InGaSeTe [P4mm]; DFT-PBEsol; mean Fermi velocity 8.169 10⁵ m/s
B1 silver fluoride; DFT-PBEsol; mean Fermi velocity 2.139 10⁵ m/s
zirconium nitride (ZrN) [P6<sub>3</sub>/mmc, No. 194]; PW91 (remark: doubtful); mean Fermi velocity 4.555 10⁵ m/s
AuTlTe<sub>2</sub> [I-4m2, No. 119], (001)-plane biaxial strain: -2.25%; DFT-PBEsol; mean Fermi velocity 6.626 10⁵ m/s; energy relative to the unstrained cell 3.914 meV/atom; mean in-plane stress, positive in tension -0.889 GPa
ZrTiN<sub>2</sub> [P-6m2, No. 187], initial structure: P-6m2; DFT-PBEsol (remark: doubtful); mean Fermi velocity 4.263 10⁵ m/s
hafnium nitride (HfN) [P6<sub>3</sub>/mmc, No. 194]; DFT-PBEsol (remark: doubtful); mean Fermi velocity 5.011 10⁵ m/s
BaSi [Cmcm], at 1.5 GPa; DFT-PBEsol (remark: doubtful); mean Fermi velocity 2.962 10⁵ m/s
B2 ruthenium aluminide; DFT-PBE (remark: doubtful); mean Fermi velocity 5.509 10⁵ m/s